* delafossite SmCuO₂: r²SCAN+U (remark: 4f moments left out) net magnetic moment μ 0.0 μB/atom